Within DFT (r2SCAN), monoclinic Au4Cu3 (C2/m, no. 12) is found to have a colour CIELAB (L*) of 84, a colour CIELAB (a*) of 2, a colour CIELAB (b*) of 10 and a colour CIELAB (C*) of 10.
Within DFT (r2SCAN), orthorhombic Pd4Ni2As3 (Amm2, no. 38) is found to have a field gradient Vzz (Ni) of -1.39 ×10²¹ V/m², a field gradient's asymmetry (Ni) of 0.32, a quadrupole coupling size (Ni) of 5.46 MHz and a highest NQR line (Ni) of 2.77 MHz.
monoclinic InTlRb2Cl4 (P2/m, no. 10) was studied in r²SCAN+rVV10 shifted to the HSE06 gap, where its onset of direct absorption at 1 per μm equals 4.03 eV, its theoretical onset above band gap equals 0.30 eV, its onset of direct absorption at 10 per μm equals 4.50 eV, its direct absorption at 589 nm equals 0.00 per μm and its efficiency of an ideal solar cell 0.5 μm thick by direct absorption equals 0.1 %.
Within DFT (r2SCAN), cubic Mg3PbRb4F12 (Im-3m, no. 229) is found to have an electron density of states mass of 6.2 m_e, an effective density of conduction states at 300 K of 3.9e+20 per cm³, a distance to the next conduction band of 0.00 eV, a hole mass of 14 m_e, a hole density of states mass of 22 m_e and an effective density of valence states at 300 K of 2.7e+21 per cm³.
Measurements on LiMoO6As (Pna21) find a density of 4.35 g/cm³ (directly measured density). Within DFT (r2SCAN), orthorhombic LiMoO6As (Pna2_1, no. 33) is found to have a shear modulus of 52.4 GPa, a Young's modulus of 127 GPa, a Poisson ratio of 0.22, a density of 4.43 g/cm³, a hydrostatic bulk modulus of 74.3 GPa and a universal anisotropy index of 0.03.
monoclinic HoDyRb2Te4 (P2/m, no. 10) was studied in r²SCAN+rVV10, where its electron density of states mass equals 1.2 m_e, its effective density of conduction states at 300 K equals 3.5e+19 per cm³, its distance to the next conduction band equals 0.00 eV, its hole mass equals 0.51 m_e, its hole density of states mass equals 1.0 m_e and its effective density of valence states at 300 K equals 2.7e+19 per cm³.
Within DFT (r2SCAN), tetragonal Ir4TaLa2Si3 (P-4m2, no. 115) is found to have a mean interband ε2 from 800 to 2500 nm of 28.
Within DFT (r2SCAN), cubic Ac2SeO6 (Fm-3m, no. 225) is found to have an electrons per atom (filled shells, Ac 6d) of 1.0, a band centre from the valence band top (filled shells, Ac 6d) of -2.32 eV, an electrons per atom (filled shells, Ac 5f) of 0.4, a band centre from the valence band top (filled shells, Ac 5f) of -1.98 eV, an electrons per atom (filled shells, Se 4p) of 1.4 and a band centre from the valence band top (filled shells, Se 4p) of -5.49 eV.
Within r²SCAN+rVV10, monoclinic RbGeVSe3 (P2_1/m, no. 11) is found to have a band centre from the valence band top (filled shells, V 3d) of -2.06 eV, an electrons per atom (filled shells, Se 4p) of 4.7 and a band centre from the valence band top (filled shells, Se 4p) of -3.25 eV.
Within DFT (r2SCAN), rhombohedral Ga4RhNi2La (R-3m, no. 166) is found to have a unscreened plasma energy of free electrons of 4.06 eV, a least unscreened plasma energy over polarisations of 2.71 eV, a lowest plasmon of 14.01 eV, a plasmonic quality −ε1/ε2 at 633 nm of 0.03, a sunlight absorbed by an opaque piece of 43 % and a daylight through a 10 nm film of 30 %.
Within DFT (r2SCAN), ScAlN2 (Pmc21) is found to have an elastic constant (C44) of 115 GPa, an elastic constant (C55) of 96.4 GPa and an elastic constant (C66) of 27.9 GPa.
Within DFT (r2SCAN), cubic ytterbium (Im-3m, no. 229) is found to have an interband ε2 (3 eV) of 5.6 and an interband ε2 (5 eV) of 2.3.